DFT results

Co₂NiAl₃ (C2/m, no. 12), (001) plane strained biaxially by -4.5%, remaining dimensions unchanged by DFT (LDA) => electronic density of states near the Fermi level (within about 0.2 eV) 0.377 states/eV per atom
NbRu2Al (Fm-3m), +0.8% uniaxial strain along [001] by WC => electronic density of states near the Fermi level (within about 0.2 eV) 0.077 states/eV per atom
GaAl₃N₃As (Pm, no. 6), uniaxial strain ε = -0.8% along [100] by r2SCAN+D4 => electronic density of states near the Fermi level (within about 0.2 eV) 0.041 states/eV per atom, strain energy 0.702 meV atom⁻¹, uniaxial stress σ (positive in tension) -2.062 GPa
Au (Fm-3m), -3% uniaxial strain along [001] by DFT-PBEsol => electronic density of states near the Fermi level (within about 0.2 eV) 0.284 states/eV per atom, avg. Fermi velocity vF 13.42 10⁵ m/s, Drude plasma energy ħω_p averaged over directions 8.928 eV, basal-plane Drude plasma energy ħω_p 8.954 eV, free-carrier plasma energy in the c direction 8.876 eV, directionally averaged resistivity–mean free path product 8.376 10⁻¹⁶ Ω m²; vs expt.: unstrained Au (Fm-3m): plasma energy = 8.83 eV (optical constants), plasma energy = 8.7 eV
TiNbAl₄ (Amm2, no. 38) by r2SCAN+SOC => electronic density of states near the Fermi level (within about 0.2 eV) 0.387 states/eV per atom
MgZrZn (P4/nmm, no. 129), under biaxial strain of +1.2% in the (001) plane by HSE12s => electronic density of states near the Fermi level (within about 0.2 eV) 0.536 states/eV per atom, strain energy 1.793 meV atom⁻¹, mean biaxial stress (tension positive) 1.012 GPa
Mg₂La₂Ag₃AuGa₂ (C2, no. 5) by DFT-r2SCAN => electronic density of states near the Fermi level (within about 0.2 eV) 0.632 states/eV per atom
SiWO₅ (Amm2, no. 38) by r2SCAN+rVV10 => electronic density of states near the Fermi level (within about 0.2 eV) 0.148 states/eV per atom
Ti₂Ta₃WC₃ (P3m1, no. 156) by DFT-HSE06 => electronic density of states near the Fermi level (within about 0.2 eV) 0.500 states/eV per atom
BaAl₄ (I4/mmm, no. 139) by DFT (LDA) => electronic density of states near the Fermi level (within about 0.2 eV) 0.276 states/eV per atom
TiHfCN (P4mm, no. 99) by revTPSS => electronic density of states near the Fermi level (within about 0.2 eV) 0.249 states/eV per atom
vanadium monohydride (Cccm, no. 66) by r2SCAN+rVV10 => electronic density of states near the Fermi level (within about 0.2 eV) 0.296 states/eV per atom, avg. Fermi velocity vF 4.545 10⁵ m/s
CsCl-type AuMg, (001) plane strained biaxially by +2.25%, remaining dimensions unchanged by DFT-PBEsol => electronic density of states near the Fermi level (within about 0.2 eV) 0.289 states/eV per atom, avg. Fermi velocity vF 13.31 10⁵ m/s, strain energy 8.839 meV atom⁻¹, mean biaxial stress (tension positive) 3.822 GPa
Y2AuPd (Fm-3m) by vdW-DF3-opt2 => electronic density of states near the Fermi level (within about 0.2 eV) 0.717 states/eV per atom, avg. Fermi velocity vF 5.283 10⁵ m/s
Ti4CuAg (P4/mmm), on the lattice of Ti4AuAg by DFT-r2SCAN => electronic density of states near the Fermi level (within about 0.2 eV) 0.590 states/eV per atom, Drude plasma energy ħω_p averaged over directions 2.901 eV, basal-plane Drude plasma energy ħω_p 3.058 eV, free-carrier plasma energy in the c direction 2.560 eV, directionally averaged resistivity–mean free path product 19.10 10⁻¹⁶ Ω m², bulk resistivity × MFP, basal plane 17.09 10⁻¹⁶ Ω m²
CdZn₂WAs₄ (I4̄2m, no. 121), at the lattice parameters of MgZn₂WAs₄ by DFT-PBEsol => electronic density of states near the Fermi level (within about 0.2 eV) 0.201 states/eV per atom
TaNb₂TiC₄ (P3m1, no. 156) by BEEF-vdW (remark: doubtful) => electronic density of states near the Fermi level (within about 0.2 eV) 0.486 states/eV per atom
La₂RhNiB₂N₂ (P4̄m2, no. 115) by MS0 => electronic density of states near the Fermi level (within about 0.2 eV) 0.265 states/eV per atom
RbMnSe₂ (I4̄m2, no. 119) by DFT-HSE06 => electronic density of states near the Fermi level (within about 0.2 eV) 0.277 states/eV per atom, spin polarization around the Fermi energy 100 %, largest single-site spin moment (m_max) 4.391 μ_B
Rh₅Pt (P4/mmm, no. 123) by DFT-PBEsol => electronic density of states near the Fermi level (within about 0.2 eV) 1.378 states/eV per atom, Drude plasma energy ħω_p averaged over directions 8.803 eV, basal-plane Drude plasma energy ħω_p 9.010 eV, free-carrier plasma energy in the c direction 8.375 eV, directionally averaged resistivity–mean free path product 3.660 10⁻¹⁶ Ω m², bulk resistivity × MFP, basal plane 3.470 10⁻¹⁶ Ω m²
In₂B₂N₂SbAs (Cm, no. 8) by DFT-PBEsol => electronic density of states near the Fermi level (within about 0.2 eV) 0.109 states/eV per atom, isotropic shear modulus μ (Hill approximation) 53.17 GPa, Young's modulus (Voigt–Reuss–Hill average) 136.9 GPa, VRH Poisson's ratio 0.287, polycrystalline longitudinal sound velocity 5.352 km s⁻¹, transverse sound velocity vt of the polycrystalline aggregate 2.925 km s⁻¹
V₄SnN₂O (P6̄m2, no. 187), at the lattice parameters of Ti₄SnN₂O by DFT-HSE06 => electronic density of states near the Fermi level (within about 0.2 eV) 0.553 states/eV per atom
TaMoCN (Pmn2₁, no. 31), at the lattice parameters of TaNbCN by revTPSS => electronic density of states near the Fermi level (within about 0.2 eV) 0.445 states/eV per atom
TaVSiC₃ (P3m1, no. 156) by DFT-r2SCAN => electronic density of states near the Fermi level (within about 0.2 eV) 0.456 states/eV per atom
CoNi₂IrAl₄ (Pmmm, no. 47) by DFT-HSE06 => electronic density of states near the Fermi level (within about 0.2 eV) 0.227 states/eV per atom, isotropic shear modulus μ (Hill approximation) 103.5 GPa, Young's modulus (Voigt–Reuss–Hill average) 263.9 GPa, VRH Poisson's ratio 0.275, polycrystalline longitudinal sound velocity 6.383 km s⁻¹, transverse sound velocity vt of the polycrystalline aggregate 3.557 km s⁻¹
ZrTaWMo (Pm, no. 6) by DFT (LDA) => electronic density of states near the Fermi level (within about 0.2 eV) 0.991 states/eV per atom, avg. Fermi velocity vF 4.454 10⁵ m/s
Mo3WN4 (P-6m2), +1.6% uniaxial strain along [11-20], other dimensions held by DFT-HSE06 => electronic density of states near the Fermi level (within about 0.2 eV) 0.376 states/eV per atom, strain energy 5.230 meV atom⁻¹, uniaxial stress σ (positive in tension) 10.20 GPa
B2 RhAl (Pm-3m) by SCAN => electronic density of states near the Fermi level (within about 0.2 eV) 0.239 states/eV per atom, avg. Fermi velocity vF 6.034 10⁵ m/s
WRu₃Al₂ (P4/mmm, no. 123), under biaxial strain of +1% in the (100) plane by DFT-r2SCAN => electronic density of states near the Fermi level (within about 0.2 eV) 0.497 states/eV per atom, mean biaxial stress (tension positive) 3.825 GPa
BaSr₂Ca₃ (P4/mmm, no. 123) by DFT-PBEsol => electronic density of states near the Fermi level (within about 0.2 eV) 1.451 states/eV per atom, isotropic shear modulus μ (Hill approximation) 5.49 GPa, Young's modulus (Voigt–Reuss–Hill average) 14.52 GPa, single-crystal elastic constant C11 14.55 GPa, single-crystal elastic constant C12 13.32 GPa, single-crystal elastic constant C13 12.50 GPa
InCu (P6₃/mmc, no. 194) by r2SCAN+rVV10 => electronic density of states near the Fermi level (within about 0.2 eV) 0.424 states/eV per atom, avg. Fermi velocity vF 10.65 10⁵ m/s
ZrMoSi₂ (P2₁/m, no. 11), at the lattice parameters of ZrTiSi₂ by r2SCAN+SOC => electronic density of states near the Fermi level (within about 0.2 eV) 0.641 states/eV per atom